Calculated properties

Formula; Space group; Case; Theory; Result
CuGa2AsTe2; -; (100) film, about 10 Å thick (on the ordered crystal's own axes), with Sb for the outermost As; HISS; calculated band-gap energy 0.6 eV
trigonal NiSe2; P-3m1; sheet, 2-layer slab; TASK; electronic DOS in a window of about ±0.2 eV centered on the Fermi energy 0.430 states/eV per atom
CdZn3S2Se2; Pm; neutral Se vacancy (next to 4 Zn), 32-atom cell, from the pure elements; r²SCAN+D3(BJ)-ATM; E_f 4.0 eV
LiNbO2; P63/mmc; Sb substituting for Li, 1 in 8; B3PW91; "calculated largest eigenvalue gap in the neighborhood of the Fermi level 1.460 eV; calculated energy separation between the highest filled and lowest empty states 1.460 eV; total spin moment ms of the cell 2 Bohr magnetons; maximum local spin moment 0.920 Bohr magnetons"